DFT results

Crystal & Symmetry & System & Theory & Remark & Result \\
\hline
rhombohedral CsCeS₂ & R3̄m & Se_{S}, 1 in 14 & r2SCAN meta-GGA & - & total spin moment per cell 7 Bohr magnetons; largest atomic spin magnetic moment 0.982 Bohr magnetons \\
tetragonal MgV₂O₄ & I4₁/amd & Al_{V}, 1 in 8 & HISS & - & total spin moment per cell 2 Bohr magnetons; largest atomic spin magnetic moment 1.659 Bohr magnetons \\
monoclinic LiLa₂RuO₆ & C2/m & Re_{Ru}, 1 in 4 & PBEsol+SOC & not the ground state & total spin moment per cell 7.005 Bohr magnetons; largest atomic spin magnetic moment 1.644 Bohr magnetons; magnitude of the largest atomic orbital magnetic moment 0.145 Bohr magnetons \\
rhombohedral BiFeO3 & R3c & Na substituting for Fe, 1 in 8 & r²SCAN+rVV10 & - & total spin moment per cell 3 Bohr magnetons; largest atomic spin magnetic moment 3.875 Bohr magnetons \\